Relaxed structures from a DFT study of In on Hf's site next to Ta on Hf's site in HfO2 (P21/c)

They can include metastable forms and reference structures, such as a clean host or a free molecule. Learned potentials proposed many of the starting structures, and made any amorphous part.

A periodic cell (Hf46InO96Ta), relaxed in r2SCAN:
144
Lattice="-4.2421 10.3633 -5.2226 4.2421 10.3633 5.2226 11.0983 -5.1817 -5.2226" pbc="T T T"
Hf 7.74 7.548 -8.915
O 6.115 6.487 -8.009
O 6.635 3.904 -7.763
O 6.662 9.13 -7.724
O 8.477 1.747 -7.011
O 3.368 6.92 -7.014
O 8.469 6.965 -7.03
Hf 5.092 2.817 -6.75
Hf -0.021 7.99 -6.743
Hf 5.121 7.967 -6.743
Hf 7.307 0.217 -6.313
Hf 2.199 5.404 -6.312
In 7.325 5.351 -6.315
Hf 2.21 10.58 -6.306
Hf 7.311 10.58 -6.308
O 9.033 -0.855 -6.037
O 3.919 4.327 -6.04
O -1.193 9.496 -6.029
O 3.929 9.499 -6.035
O 9.048 9.531 -6.046
O 9.137 4.333 -5.948
O 10.852 -3.849 -5.358
O 5.732 1.321 -5.335
O 10.866 1.35 -5.333
O 0.622 6.519 -5.335
O 5.752 6.529 -5.287
O 10.823 6.483 -5.31
O 0.628 11.7 -5.335
O 5.735 11.703 -5.333
O 10.849 11.701 -5.331
O 6.206 3.805 -5.096
O 1.119 9.032 -5.1
O 6.245 9.033 -5.109
O 8.058 0.889 -4.418
O 2.933 6.044 -4.407
O -2.179 11.226 -4.416
O 2.94 11.229 -4.412
O 8.043 11.219 -4.401
O 8.168 6.022 -4.293
Hf 9.769 -0.216 -4.13
Ta 9.76 4.946 -4.116
Hf 4.668 4.971 -4.14
Hf -0.459 10.149 -4.13
Hf 4.661 10.138 -4.138
Hf 9.773 10.146 -4.137
Hf 9.771 15.339 -4.132
Hf 6.853 2.366 -3.712
Hf 12.001 2.365 -3.692
Hf 6.879 7.55 -3.695
Hf 1.763 7.553 -3.696
Hf 11.986 7.555 -3.706
Hf 1.759 12.74 -3.698
Hf 6.875 12.736 -3.695
Hf 11.977 12.75 -3.697
O 8.628 3.501 -3.452
O 8.584 -1.706 -3.419
O 3.489 3.454 -3.424
O 3.485 8.636 -3.418
O 8.604 8.629 -3.431
O -1.638 8.651 -3.4
O -1.623 13.818 -3.433
O 3.489 13.813 -3.43
O 8.582 13.822 -3.43
O 10.396 6.385 -2.766
O 5.309 1.26 -2.729
O 10.41 1.274 -2.724
O 0.191 6.433 -2.724
O 5.302 6.433 -2.709
O 0.19 11.617 -2.717
O 5.298 11.611 -2.722
O 10.418 11.606 -2.722
O 5.302 16.803 -2.728
O 5.789 -1.25 -2.492
O 0.68 3.923 -2.498
O 5.806 3.926 -2.497
O 10.873 3.953 -2.525
O 0.683 9.101 -2.476
O 5.806 9.096 -2.506
O 10.906 9.09 -2.496
O 0.686 14.291 -2.502
O 5.793 14.291 -2.502
O 2.504 1.727 -1.803
O 7.622 1.742 -1.811
O 12.711 1.752 -1.787
O 2.499 6.909 -1.792
O 7.598 6.929 -1.776
O 12.7 6.922 -1.799
O 2.497 12.092 -1.796
O 7.608 12.093 -1.796
O 2.495 17.273 -1.796
Hf -0.893 2.81 -1.525
Hf 4.224 2.812 -1.524
Hf 9.342 2.802 -1.507
Hf -0.887 7.98 -1.518
Hf 4.224 7.986 -1.521
Hf 9.323 7.998 -1.519
Hf -0.919 13.159 -1.53
Hf 4.224 13.173 -1.525
Hf 1.326 0.22 -1.093
Hf 1.328 5.392 -1.086
Hf 6.436 5.399 -1.083
Hf 11.554 5.402 -1.08
Hf 1.325 10.586 -1.084
Hf 6.436 10.581 -1.092
Hf 1.32 15.76 -1.086
O 3.053 4.321 -0.813
O 8.167 4.322 -0.823
O 13.27 4.326 -0.821
O 3.041 9.495 -0.809
O 8.165 9.503 -0.815
O 3.048 14.683 -0.816
O 4.865 6.519 -0.104
O 9.975 6.521 -0.128
O 4.867 11.699 -0.117
O 5.363 3.847 0.111
O 10.474 3.844 0.103
O 0.238 3.852 0.111
O 5.359 9.029 0.107
O 10.472 9.032 0.116
O 0.244 14.196 0.111
O 5.359 14.211 0.11
O 0.245 19.394 0.098
O 0.234 9.063 0.178
O 2.064 6.04 0.821
O 7.174 6.037 0.821
O 12.273 6.045 0.811
O 2.069 11.236 0.809
O 7.174 11.223 0.811
O 2.061 16.409 0.819
Hf 3.793 4.961 1.095
Hf 8.901 4.967 1.086
Hf 3.791 10.149 1.085
Hf 8.898 10.146 1.091
Hf 3.784 15.329 1.085
Hf 6.001 7.554 1.526
Hf 11.12 7.564 1.529
Hf 6.007 12.741 1.521
O 2.615 8.64 1.801
O 7.726 8.632 1.797
O 2.61 13.814 1.794
O 4.424 6.441 2.505
O 4.43 11.623 2.492
O 4.926 9.11 2.717
Hf 3.356 7.996 3.703

A periodic cell (Hf46InO96Ta, charge -1, net moment 1 μB), relaxed in r2SCAN:
144
Lattice="-4.2421 10.3633 -5.2226 4.2421 10.3633 5.2226 11.0983 -5.1817 -5.2226" pbc="T T T"
Hf 7.741 7.545 -8.917
O 6.115 6.49 -8.014
O 6.638 3.911 -7.757
O 6.664 9.125 -7.726
O 8.478 1.746 -7.008
O 3.363 6.917 -7.014
O 8.476 6.964 -7.046
Hf 5.096 2.82 -6.746
Hf -0.021 7.988 -6.743
Hf 5.122 7.964 -6.743
Hf 7.308 0.22 -6.314
Hf 2.196 5.402 -6.306
In 7.341 5.356 -6.288
Hf 2.21 10.577 -6.308
Hf 7.31 10.583 -6.311
O 9.031 -0.864 -6.037
O 3.911 4.321 -6.036
O 9.16 4.33 -5.974
O -1.191 9.499 -6.034
O 3.93 9.497 -6.038
O 9.045 9.526 -6.041
O 10.854 -3.851 -5.361
O 5.736 1.32 -5.338
O 10.858 1.335 -5.332
O 0.618 6.518 -5.332
O 5.713 6.529 -5.298
O 10.835 6.505 -5.331
O 0.629 11.697 -5.337
O 5.737 11.699 -5.335
O 10.852 11.708 -5.331
O 6.2 3.802 -5.093
O 1.119 9.027 -5.111
O 6.247 9.03 -5.113
O 8.055 0.874 -4.412
O 2.926 6.034 -4.402
O -2.178 11.223 -4.419
O 2.937 11.219 -4.407
O 8.05 11.237 -4.411
O 8.141 6.081 -4.325
Hf 9.772 -0.22 -4.129
Ta 9.792 4.949 -4.145
Hf 4.672 4.973 -4.14
Hf -0.456 10.146 -4.133
Hf 4.667 10.136 -4.139
Hf 9.774 10.148 -4.132
Hf 9.769 15.342 -4.132
Hf 6.879 2.376 -3.702
Hf 11.992 2.376 -3.7
Hf 6.895 7.536 -3.703
Hf 11.961 7.523 -3.702
Hf 1.762 7.552 -3.699
Hf 1.761 12.735 -3.698
Hf 6.875 12.738 -3.699
Hf 11.979 12.755 -3.692
O 8.584 -1.711 -3.421
O 3.487 3.454 -3.423
O 8.623 3.472 -3.42
O -1.63 8.643 -3.412
O 3.489 8.626 -3.431
O 8.591 8.669 -3.406
O -1.622 13.821 -3.44
O 3.488 13.811 -3.43
O 8.58 13.83 -3.425
O 5.31 1.261 -2.726
O 10.414 1.264 -2.724
O 0.194 6.425 -2.724
O 5.299 6.433 -2.709
O 10.364 6.445 -2.706
O 0.192 11.616 -2.724
O 5.3 11.621 -2.727
O 10.416 11.616 -2.722
O 5.297 16.803 -2.719
O 5.79 -1.251 -2.495
O 0.677 3.92 -2.498
O 5.801 3.928 -2.492
O 10.895 3.932 -2.511
O 0.693 9.102 -2.505
O 5.794 9.114 -2.501
O 10.914 9.105 -2.495
O 0.687 14.291 -2.5
O 5.791 14.294 -2.499
O 2.504 1.73 -1.8
O 7.616 1.737 -1.794
O 12.721 1.742 -1.795
O 2.497 6.914 -1.792
O 7.589 6.941 -1.764
O 12.718 6.898 -1.809
O 2.5 12.094 -1.801
O 7.61 12.094 -1.799
O 2.492 17.275 -1.79
Hf -0.898 2.807 -1.532
Hf 4.229 2.811 -1.526
Hf 9.337 2.813 -1.517
Hf -0.872 7.982 -1.517
Hf 4.23 7.989 -1.527
Hf 9.333 7.994 -1.519
Hf -0.916 13.162 -1.53
Hf 4.221 13.17 -1.526
Hf 1.325 0.22 -1.094
Hf 1.328 5.393 -1.086
Hf 6.438 5.405 -1.084
Hf 11.539 5.401 -1.091
Hf 1.321 10.577 -1.083
Hf 6.441 10.581 -1.093
Hf 1.316 15.759 -1.081
O 3.055 4.324 -0.818
O 8.161 4.328 -0.809
O 13.267 4.323 -0.819
O 3.063 9.508 -0.825
O 8.162 9.511 -0.804
O 3.047 14.686 -0.817
O 4.865 6.521 -0.105
O 9.969 6.519 -0.103
O 4.874 11.7 -0.119
O 0.241 3.849 0.108
O 5.36 3.846 0.113
O 10.47 3.847 0.108
O 0.306 9.03 0.114
O 5.366 9.027 0.112
O 10.474 9.028 0.115
O 0.241 14.202 0.119
O 5.354 14.209 0.113
O 0.246 19.398 0.101
O 2.065 6.042 0.816
O 7.168 6.036 0.83
O 12.275 6.048 0.805
O 2.082 11.236 0.797
O 7.176 11.226 0.818
O 2.057 16.406 0.823
Hf 3.791 4.963 1.093
Hf 8.899 4.969 1.091
Hf 3.791 10.148 1.078
Hf 8.902 10.149 1.088
Hf 3.774 15.32 1.089
Hf 6 7.556 1.528
Hf 11.119 7.56 1.53
Hf 6.008 12.741 1.521
O 2.622 8.636 1.796
O 7.727 8.631 1.798
O 2.601 13.807 1.793
O 4.426 6.438 2.505
O 4.435 11.619 2.488
O 4.928 9.108 2.72
Hf 3.35 7.998 3.702

A periodic cell (Hf46InO96Ta, charge +1, net moment 1 μB), relaxed in HSEsol:
144
Lattice="-4.2175 10.3054 -5.1754 4.2175 10.3054 5.1754 11.0328 -5.1527 -5.1754" pbc="T T T"
Hf 7.661 7.555 -8.897
O 6.141 6.447 -7.916
O 6.581 3.868 -7.692
O 6.647 9.049 -7.662
O 8.477 6.874 -6.956
O 8.407 1.76 -6.929
O 3.349 6.879 -6.95
Hf 5.043 2.781 -6.688
Hf 5.08 7.916 -6.683
Hf -0.012 7.953 -6.68
Hf 7.254 0.21 -6.254
Hf 2.181 5.365 -6.255
Hf 2.196 10.517 -6.251
In 7.22 5.253 -6.222
Hf 7.256 10.509 -6.249
O 8.984 -0.835 -5.996
O 3.897 4.304 -5.987
O 8.951 9.358 -5.978
O -1.183 9.468 -5.965
O 3.916 9.455 -5.994
O 9.09 4.367 -5.937
O 10.793 -3.815 -5.302
O 5.696 1.307 -5.276
O 10.798 1.348 -5.278
O 0.621 6.484 -5.279
O 10.775 6.471 -5.256
O 0.626 11.629 -5.272
O 5.708 11.632 -5.283
O 10.78 11.625 -5.277
O 5.72 6.483 -5.238
O 1.112 8.982 -5.064
O 6.2 8.971 -5.071
O 6.149 3.768 -5.044
O 7.998 0.87 -4.368
O 2.903 5.997 -4.36
O 8.003 11.143 -4.378
O 2.92 11.151 -4.367
O 8.121 6.004 -4.288
O -2.186 11.161 -4.295
Hf 9.699 -0.205 -4.101
Hf 4.623 4.937 -4.092
Ta 9.704 4.929 -4.088
Hf -0.449 10.091 -4.085
Hf 4.636 10.077 -4.1
Hf 9.714 10.078 -4.092
Hf 9.713 15.249 -4.09
Hf 6.804 2.35 -3.667
Hf 11.924 2.35 -3.657
Hf 1.752 7.515 -3.664
Hf 6.832 7.507 -3.652
Hf 11.919 7.509 -3.664
Hf 1.766 12.665 -3.677
Hf 6.831 12.659 -3.665
Hf 11.902 12.676 -3.656
O 8.556 -1.718 -3.399
O 3.466 3.418 -3.388
O 8.579 3.49 -3.442
O -1.624 8.587 -3.38
O 3.471 8.576 -3.396
O 8.546 8.581 -3.383
O -1.607 13.735 -3.377
O 3.481 13.718 -3.41
O 8.534 13.73 -3.405
O 5.275 1.249 -2.688
O 10.349 1.25 -2.689
O 10.33 6.338 -2.74
O 0.186 6.406 -2.691
O 5.27 6.393 -2.679
O 5.266 11.542 -2.691
O 10.353 11.527 -2.688
O 0.18 11.566 -2.678
O 5.274 16.71 -2.694
O 5.762 -1.244 -2.479
O 0.668 3.908 -2.488
O 5.763 3.899 -2.475
O 10.807 3.922 -2.512
O 5.767 9.042 -2.487
O 10.838 9.032 -2.487
O 0.674 9.06 -2.465
O 0.709 14.231 -2.486
O 5.759 14.207 -2.49
O 2.467 1.729 -1.753
O 7.573 1.742 -1.79
O 12.646 1.71 -1.775
O 2.477 6.883 -1.775
O 7.551 6.883 -1.759
O 12.616 6.89 -1.779
O 2.463 12.042 -1.77
O 7.554 12.016 -1.785
O 2.479 17.21 -1.767
Hf -0.896 2.795 -1.53
Hf 4.194 2.788 -1.503
Hf 9.287 2.787 -1.497
Hf -0.891 7.939 -1.511
Hf 4.202 7.936 -1.509
Hf 9.265 7.947 -1.502
Hf -0.769 13.14 -1.51
Hf 4.203 13.094 -1.512
Hf 1.309 0.206 -1.074
Hf 1.317 5.373 -1.085
Hf 6.395 5.36 -1.069
Hf 11.486 5.361 -1.068
Hf 1.325 10.519 -1.067
Hf 6.391 10.512 -1.074
Hf 1.341 15.702 -1.069
O 3.032 4.304 -0.807
O 8.124 4.302 -0.819
O 13.199 4.303 -0.814
O 3.028 9.449 -0.806
O 8.115 9.448 -0.802
O 3.048 14.621 -0.82
O 4.838 6.479 -0.098
O 9.925 6.478 -0.117
O 4.835 11.629 -0.105
O 0.229 3.84 0.086
O 5.322 3.821 0.107
O 10.412 3.817 0.092
O 5.322 8.974 0.104
O 10.41 8.977 0.105
O 0.259 14.135 0.096
O 5.328 14.124 0.102
O 0.24 19.284 0.099
O 0.208 9.017 0.166
O 2.042 5.999 0.81
O 7.126 5.992 0.825
O 12.207 6.001 0.809
O 2.046 11.151 0.815
O 7.124 11.151 0.815
O 2.046 16.311 0.823
Hf 3.764 4.943 1.074
Hf 8.852 4.941 1.076
Hf 3.768 10.09 1.079
Hf 8.845 10.089 1.08
Hf 3.772 15.248 1.072
Hf 5.969 7.516 1.512
Hf 11.054 7.519 1.514
Hf 5.965 12.666 1.514
O 2.599 8.576 1.783
O 7.687 8.579 1.784
O 2.601 13.724 1.762
O 4.408 6.406 2.489
O 4.402 11.553 2.481
O 4.893 9.062 2.694
Hf 3.334 7.941 3.668

A periodic cell (Hf46InO96Ta), relaxed in HSEsol:
144
Lattice="-4.2175 10.3054 -5.1754 4.2175 10.3054 5.1754 11.0328 -5.1527 -5.1754" pbc="T T T"
Hf 7.691 7.507 -8.834
O 6.079 6.451 -7.931
O 6.598 3.887 -7.697
O 6.621 9.079 -7.662
O 8.409 6.932 -6.956
O 8.419 1.749 -6.939
O 3.341 6.892 -6.943
Hf 5.064 2.8 -6.69
Hf -0.02 7.943 -6.684
Hf 5.092 7.92 -6.685
Hf 7.262 0.214 -6.254
In 7.284 5.32 -6.257
Hf 2.185 5.371 -6.252
Hf 2.196 10.519 -6.248
Hf 7.265 10.519 -6.249
O 8.988 -0.839 -5.991
O 3.902 4.313 -5.992
O -1.18 9.454 -5.982
O 3.913 9.457 -5.989
O 9.001 9.488 -5.999
O 9.087 4.322 -5.9
O 10.79 -3.827 -5.302
O 5.701 1.315 -5.279
O 10.803 1.342 -5.277
O 10.756 6.443 -5.251
O 0.62 6.483 -5.278
O 0.626 11.635 -5.278
O 5.703 11.638 -5.278
O 10.786 11.636 -5.275
O 5.725 6.49 -5.236
O 6.169 3.784 -5.058
O 1.11 8.98 -5.063
O 6.205 8.98 -5.071
O 8.004 0.873 -4.371
O 2.909 6 -4.36
O 7.989 11.145 -4.353
O -2.173 11.152 -4.369
O 2.916 11.155 -4.364
O 8.117 5.978 -4.242
Hf 9.713 -0.213 -4.095
Hf 4.643 4.944 -4.106
Ta 9.705 4.922 -4.081
Hf -0.455 10.094 -4.095
Hf 4.635 10.083 -4.103
Hf 9.716 10.092 -4.102
Hf 9.715 15.256 -4.097
Hf 6.813 2.357 -3.677
Hf 11.929 2.353 -3.657
Hf 1.751 7.513 -3.661
Hf 6.839 7.509 -3.661
Hf 11.913 7.515 -3.669
Hf 1.747 12.67 -3.662
Hf 6.834 12.667 -3.66
Hf 11.906 12.681 -3.661
O 8.541 -1.707 -3.396
O 3.476 3.423 -3.401
O 8.585 3.471 -3.429
O -1.621 8.591 -3.377
O 3.471 8.577 -3.395
O 8.561 8.569 -3.407
O -1.608 13.727 -3.407
O 3.475 13.725 -3.406
O 8.541 13.733 -3.407
O 5.281 1.252 -2.695
O 10.351 1.266 -2.692
O 10.336 6.349 -2.732
O 0.19 6.397 -2.691
O 5.273 6.397 -2.679
O 5.269 11.546 -2.69
O 10.358 11.543 -2.689
O 0.19 11.551 -2.683
O 5.272 16.708 -2.695
O 5.753 -1.242 -2.478
O 0.673 3.903 -2.484
O 5.77 3.905 -2.482
O 10.806 3.935 -2.514
O 5.77 9.047 -2.492
O 10.84 9.042 -2.482
O 0.677 9.052 -2.462
O 0.678 14.211 -2.486
O 5.757 14.212 -2.488
O 2.483 1.728 -1.78
O 7.571 1.744 -1.788
O 12.628 1.754 -1.762
O 2.477 6.881 -1.768
O 7.545 6.903 -1.751
O 12.617 6.897 -1.774
O 2.474 12.035 -1.771
O 7.557 12.037 -1.772
O 2.473 17.187 -1.772
Hf -0.887 2.792 -1.513
Hf 4.201 2.794 -1.513
Hf 9.288 2.785 -1.497
Hf -0.882 7.935 -1.506
Hf 4.202 7.939 -1.51
Hf 9.27 7.951 -1.508
Hf -0.914 13.082 -1.517
Hf 4.2 13.097 -1.513
Hf 1.317 0.217 -1.081
Hf 1.318 5.36 -1.075
Hf 6.397 5.367 -1.072
Hf 11.485 5.371 -1.069
Hf 1.316 10.524 -1.071
Hf 6.398 10.52 -1.08
Hf 1.311 15.669 -1.074
O 3.041 4.307 -0.813
O 8.126 4.31 -0.823
O 13.199 4.314 -0.823
O 3.03 9.453 -0.809
O 8.124 9.462 -0.816
O 3.037 14.612 -0.816
O 4.838 6.482 -0.096
O 9.918 6.485 -0.118
O 4.84 11.634 -0.108
O 0.235 3.828 0.101
O 5.329 3.825 0.103
O 10.411 3.822 0.093
O 5.325 8.977 0.098
O 10.409 8.981 0.107
O 0.239 14.113 0.102
O 5.325 14.13 0.101
O 0.242 19.284 0.09
O 0.228 9.009 0.167
O 2.044 5.994 0.822
O 7.125 5.992 0.821
O 12.194 5.999 0.811
O 7.125 11.148 0.812
O 2.048 11.161 0.81
O 2.04 16.305 0.82
Hf 3.771 4.934 1.084
Hf 8.85 4.941 1.074
Hf 3.77 10.094 1.073
Hf 8.847 10.091 1.079
Hf 3.762 15.245 1.074
Hf 5.965 7.514 1.514
Hf 11.054 7.523 1.518
Hf 5.971 12.671 1.509
O 2.606 8.58 1.777
O 7.688 8.572 1.773
O 2.602 13.725 1.77
O 4.4 6.403 2.49
O 4.406 11.557 2.477
O 4.895 9.06 2.685
Hf 3.337 7.949 3.668

A periodic cell (Hf46InO96Ta, charge -1, net moment 1 μB), relaxed in HSEsol:
144
Lattice="-4.2175 10.3054 -5.1754 4.2175 10.3054 5.1754 11.0328 -5.1527 -5.1754" pbc="T T T"
Hf 7.692 7.504 -8.836
O 6.079 6.454 -7.935
O 6.6 3.894 -7.69
O 6.623 9.075 -7.664
O 8.416 6.931 -6.973
O 8.422 1.747 -6.938
O 3.336 6.89 -6.943
Hf 5.068 2.803 -6.687
Hf -0.02 7.942 -6.685
Hf 5.092 7.917 -6.685
Hf 7.264 0.217 -6.255
Hf 7.265 10.521 -6.252
In 7.299 5.325 -6.228
Hf 2.181 5.37 -6.247
Hf 2.195 10.516 -6.249
O 8.985 -0.847 -5.99
O 3.893 4.307 -5.989
O -1.177 9.457 -5.988
O 3.913 9.455 -5.99
O 8.999 9.483 -5.994
O 9.108 4.316 -5.929
O 10.792 -3.828 -5.305
O 5.704 1.314 -5.282
O 10.795 1.329 -5.275
O 0.615 6.482 -5.276
O 10.774 6.469 -5.275
O 0.627 11.633 -5.28
O 5.705 11.635 -5.279
O 10.789 11.643 -5.275
O 5.683 6.491 -5.246
O 6.161 3.781 -5.055
O 1.11 8.976 -5.073
O 6.208 8.978 -5.074
O 8 0.858 -4.365
O 2.902 5.99 -4.355
O -2.171 11.15 -4.372
O 2.913 11.146 -4.359
O 7.996 11.162 -4.363
O 8.082 6.034 -4.276
Hf 9.716 -0.217 -4.094
Hf 4.646 4.947 -4.106
Ta 9.734 4.92 -4.109
Hf -0.452 10.091 -4.098
Hf 4.641 10.081 -4.103
Hf 9.718 10.093 -4.097
Hf 9.713 15.259 -4.096
Hf 6.836 2.366 -3.667
Hf 11.92 2.365 -3.664
Hf 1.75 7.511 -3.663
Hf 6.853 7.494 -3.669
Hf 11.89 7.485 -3.667
Hf 1.749 12.666 -3.662
Hf 6.834 12.669 -3.663
Hf 11.908 12.686 -3.656
O 8.539 -1.712 -3.397
O 3.474 3.424 -3.399
O 8.575 3.442 -3.395
O -1.613 8.582 -3.389
O 3.475 8.567 -3.406
O 8.547 8.609 -3.383
O -1.607 13.731 -3.415
O 3.474 13.723 -3.405
O 8.538 13.741 -3.402
O 5.28 1.253 -2.693
O 10.355 1.256 -2.691
O 0.195 6.389 -2.692
O 5.271 6.397 -2.679
O 10.311 6.406 -2.676
O 0.192 11.55 -2.691
O 5.271 11.555 -2.695
O 10.357 11.551 -2.69
O 5.267 16.708 -2.687
O 5.754 -1.243 -2.481
O 0.671 3.899 -2.484
O 5.764 3.907 -2.477
O 10.828 3.91 -2.497
O 0.686 9.053 -2.49
O 5.758 9.063 -2.486
O 10.848 9.055 -2.481
O 0.679 14.211 -2.485
O 5.755 14.215 -2.484
O 2.482 1.732 -1.776
O 7.563 1.738 -1.77
O 12.639 1.744 -1.771
O 2.475 6.887 -1.768
O 12.638 6.871 -1.784
O 2.478 12.037 -1.777
O 7.559 12.037 -1.775
O 2.471 17.19 -1.766
O 7.538 6.914 -1.739
Hf -0.891 2.79 -1.52
Hf 4.205 2.793 -1.514
Hf 9.283 2.796 -1.507
Hf -0.868 7.938 -1.504
Hf 4.206 7.943 -1.515
Hf 9.279 7.946 -1.508
Hf -0.91 13.085 -1.517
Hf 4.197 13.094 -1.514
Hf 1.317 0.217 -1.083
Hf 1.318 5.361 -1.074
Hf 6.399 5.372 -1.073
Hf 11.471 5.369 -1.081
Hf 1.312 10.516 -1.071
Hf 6.402 10.52 -1.081
Hf 1.306 15.669 -1.07
O 3.043 4.31 -0.817
O 8.12 4.313 -0.808
O 13.196 4.31 -0.82
O 3.051 9.466 -0.825
O 8.122 9.47 -0.805
O 3.036 14.615 -0.817
O 4.838 6.484 -0.096
O 9.912 6.483 -0.096
O 4.847 11.636 -0.11
O 0.237 3.826 0.099
O 5.327 3.824 0.105
O 10.408 3.825 0.099
O 0.302 8.98 0.105
O 5.332 8.976 0.103
O 10.411 8.977 0.106
O 0.237 14.121 0.109
O 5.32 14.129 0.104
O 0.243 19.289 0.093
O 2.045 5.997 0.817
O 7.119 5.99 0.83
O 12.196 6.003 0.805
O 2.064 11.164 0.798
O 7.126 11.151 0.818
O 2.038 16.304 0.822
Hf 3.769 4.936 1.081
Hf 8.848 4.942 1.079
Hf 3.77 10.093 1.067
Hf 8.851 10.095 1.076
Hf 3.754 15.237 1.078
Hf 5.964 7.515 1.516
Hf 11.052 7.519 1.518
Hf 5.972 12.672 1.509
O 2.614 8.576 1.772
O 7.689 8.571 1.774
O 2.592 13.721 1.77
O 4.402 6.401 2.49
O 4.411 11.554 2.473
O 4.897 9.058 2.688
Hf 3.332 7.952 3.667
